Computed values

1. Ru2NiAl3 (P-3m1, No. 164), under biaxial strain of +4.5% in the (0001) plane: SevenNet-0 (machine-learned potential) (remark: without LO-TO splitting) highest phonon wavenumber at q = 0 (without LO–TO splitting) 300 cm⁻¹
2. Zn2GeS4 (I-42m, No. 121): PBEsol mean atomic volume 21 A^3/atom
3. ScPtPd2 (P4/mmm, No. 123), at 5 gigapascals: AM05 mean atomic volume 15 A^3/atom
4. SrAgCuZn (R3m, No. 160): PET-OMAD-S (machine-learned potential) B0 45 GPa
5. CuHg2GaSe4 (I-4, No. 82), sheared by +2.25% between the [110] and [001] axes: SevenNet-0 (machine-learned potential) (remark: without LO-TO splitting) highest phonon wavenumber at q = 0 (without LO–TO splitting) 216 cm⁻¹
6. ZrNi2Si2 (I4/mmm), on the lattice of TaNi2Si2: PBEsol computed band gap 0.0 eV
7. Fr5HF4 (I4/m, No. 87): PBEsol electron effective mass m* 0.63 m0
8. NiSiP (F-43m): r²SCAN mean atomic volume 14 A^3/atom